Simulation summary

- short-circuited WSi2(110)/wurtzite GaN(0001)/WSi2(110) capacitor, 8 cation planes thick, tetragonal WSi2 strained to fit the film, abrupt single-domain model, at the interface that the polarization points away from: r²SCAN+rVV10 (remark: not checked against measurements; the electrode is strained by up to 6.1%; an electrode reconstructed) d_int (last cation plane of the film to first plane of the electrode) 2.76 Å, electrode rumpling (first atomic layer) 1.36 Å, Bader charge summed over the near half of the electrode, per interface area 5.40 e/nm², average Bader charge per N atom in the film's outermost N layer -1.69 e, maximum protrusion of film nitrogen beyond the film's outermost cations 0.85 Å
- a shorted capacitor of wurtzite Al0.67Sc0.33N (0001) on Ti-ended TiN(111) and under Ru(0001), 8 cation planes thick, ordered alloy with zigzag chains of the rarer cation, rock-salt TiN and hcp Ru strained to fit the film, abrupt single-domain model, polarized away from the top interface, at the interface that the polarization points away from: r²SCAN+rVV10 (remark: not checked against measurements; the bottom electrode is strained by up to 5.6%) d_int (last cation plane of the film to first plane of the electrode) 2.53 Å, electrode rumpling (first atomic layer) 0.12 Å, Bader charge summed over the near half of the electrode, per interface area 1.97 e/nm², average Bader charge per N atom in the film's outermost N layer -1.93 e, maximum protrusion of film nitrogen beyond the film's outermost cations 0.68 Å
- ferroelectric Pca2_1 Hf0.5Zr0.5O2(001) film sandwiched between Mo(110) electrodes under short-circuit conditions, 8 cation planes thick, ordered alloy, bcc Mo strained to fit the film, abrupt single-domain model, polarization counted from cubic fluorite, with 1/2 O added for each outermost cation at its top interface, polarized away from the top interface, at the interface that the polarization points away from: r²SCAN+rVV10 (remark: not checked against measurements) d_int (last cation plane of the film to first plane of the electrode) 3.02 Å, electrode rumpling (first atomic layer) 0.36 Å, Bader charge summed over the near half of the electrode, per interface area 6.59 e/nm², average Bader charge per O atom in the film's outermost O layer -1.23 e, maximum protrusion of film oxygen beyond the film's outermost cations 1.79 Å
- metal-ferroelectric-metal stack of (001)-oriented P4mm BaTiO3 and Ir(001) electrodes at zero bias, 17 cation planes thick, ending in BaO, fcc Ir strained to fit the film, abrupt single-domain model, at the interface that the polarization points toward: r²SCAN+rVV10 (remark: not checked against measurements) d_int (last cation plane of the film to first plane of the electrode) 3.23 Å, electrode rumpling (first atomic layer) 0.04 Å, Bader charge summed over the near half of the electrode, per interface area -1.88 e/nm², average Bader charge per O atom in the film's outermost O layer -1.22 e, maximum protrusion of film oxygen beyond the film's outermost cations -0.21 Å
- shorted FeCAP made of (001)-oriented Pca21 Hf0.5Zr0.5O2 and (111)-oriented, titanium-terminated TiN electrodes, 8 cation planes thick, ordered alloy, at -1% biaxial strain, rock-salt TiN strained to fit the film, abrupt single-domain model, polarization counted from cubic fluorite, at the interface that the polarization points away from: r²SCAN+rVV10 (remark: not checked against measurements) d_int (last cation plane of the film to first plane of the electrode) 2.79 Å, electrode rumpling (first atomic layer) 0.16 Å, Bader charge summed over the near half of the electrode, per interface area 6.16 e/nm², average Bader charge per O atom in the film's outermost O layer -1.40 e, maximum protrusion of film oxygen beyond the film's outermost cations 1.68 Å
- metal-ferroelectric-metal stack of (001)-oriented P4mm PbTiO3 and Pd(001) electrodes at zero bias, 16 cation planes thick, ending in TiO2 below and PbO above, fcc Pd strained to fit the film, abrupt single-domain model, polarized away from the top interface, at the interface that the polarization points toward: r²SCAN+rVV10 (remark: not checked against measurements) d_int (last cation plane of the film to first plane of the electrode) 2.05 Å, electrode rumpling (first atomic layer) 0.00 Å, Bader charge summed over the near half of the electrode, per interface area -0.68 e/nm², average Bader charge per O atom in the film's outermost O layer -1.18 e, maximum protrusion of film oxygen beyond the film's outermost cations -0.19 Å
- CoAl(001)/BaTiO3(001)/CoAl(001) capacitor (P4mm film, Co-terminated electrodes) under short-circuit boundary conditions, 17 cation planes thick, ending in BaO, CsCl-type CoAl strained to fit the film, abrupt single-domain model, at the interface that the polarization points away from: r²SCAN+rVV10 (remark: not checked against measurements) d_int (last cation plane of the film to first plane of the electrode) 2.31 Å, electrode rumpling (first atomic layer) 0.27 Å, Bader charge summed over the near half of the electrode, per interface area 0.75 e/nm², average Bader charge per O atom in the film's outermost O layer -1.28 e, maximum protrusion of film oxygen beyond the film's outermost cations 0.24 Å
- a shorted capacitor of tetragonal (P4mm) BaTiO3 (001) between RuO2-ended SrRuO3(001) electrodes, 17 cation planes thick, ending in BaO, at -1% biaxial strain, cubic perovskite SrRuO3 strained to fit the film, abrupt single-domain model, at the interface that the polarization points toward: r²SCAN+rVV10 (remark: not checked against measurements) d_int (last cation plane of the film to first plane of the electrode) 1.98 Å, electrode rumpling (first atomic layer) 0.02 Å, Bader charge summed over the near half of the electrode, per interface area -1.90 e/nm², average Bader charge per O atom in the film's outermost O layer -1.20 e, maximum protrusion of film oxygen beyond the film's outermost cations -0.12 Å